HSE06 ΔSCF on r2SCAN+rVV10 geometries run on α-cristobalite SiO2(101) surface with 4.9 single silanol groups per nm², C atom (in a molecule with no bond to the surface; bonded to N and 3 C) of intact adsorbed tBuNH2, areal coverage of 0.61 per square nanometer (remark: its lab check passed, but had no case like this) finished: C 1s core ionization energy (relative to the vacuum level of the surface with no adsorbate, calibrated using one experimental peak) = 291.71 eV
PBEsol ΔSCF on r2SCAN+rVV10 geometries run on bare monoclinic HfO2(001), C atom (bonded to O and Co, and to O of the surface; one of 2 alike) of intact adsorbed CoCp(CO)2, coverage 0.95 per nm² (remark: its lab check passed, but had no case like this; the surface is metastable, as it has a lower form; a bond of the surface opens; less sure, as electrons probably drifted into a level that the hole pulls down) finished: C 1s core ionization energy (relative to the vacuum level of the surface with no adsorbate, calibrated using one experimental peak) = 292.75 eV